DFT results

- gaseous Mo(CO)4(CNMe)⁺, doublet, cation of: tetracarbonyl(methyl isocyanide)molybdenum: ωB97X-D3(BJ) ZPVE 2.187 eV
- ferroelectric orthorhombic phase of HfO2 with 12.5% Ce on cation sites, the dopants in a cluster of adjacent sites, variable-cell relaxation to zero stress, Hf28Ce4O64 supercell: r2SCAN meta-GGA (remark: not checked against measurements) average ion-clamped dielectric constant ε∞ 5.00